Simulation summary

Q: What does r²SCAN+rVV10 give for CsMnAs [P4/nmm]?
A: The conduction-band effective mass is 0.61 m₀.

Task: estimate the DFT-r2SCAN result for thortveitite-type scandium pyrogermanate.
Answer: conduction-band effective mass 2.57 m₀